Calculated properties

Q: What does PBE+D3(BJ) give for an atomically thin sheet of As (arsenic) (No. 64) (2L)?
A: The E_vac − E_CBM is 4.10 eV.